Simulation summary

r²SCAN on HSE06 geometries gives Ge on Al's site next to Sc on Al's site in wurtzite AlN (P63mc) (charge 0, spin 1/2, about C1 symmetry, nucleus: N with 3 Al at 1.88 to 1.91 Å and 1 Ge at 1.93 Å, 1.93 Å from the atom with the most spin) (remark: this charge is never the stable one) a ¹⁴N nuclear quadrupole coupling constant of 1.71 MHz and a net spin within the atom's Voronoi cell of 0.089 electrons.
r²SCAN on HSE06 geometries gives Ge on Si's site next to P on Si's site in β-Si3N4 (P63/m) (charge 0, spin 1/2, about C1 symmetry, nucleus: N with 1 P at 1.57 Å, 1 Si at 1.72 Å and 1 Ge at 2.02 Å, 2.02 Å from the atom with the most spin) (remark: this charge is never the stable one) a ¹⁴N nuclear quadrupole coupling constant of -2.38 MHz and a net spin within the atom's Voronoi cell of 0.153 electrons.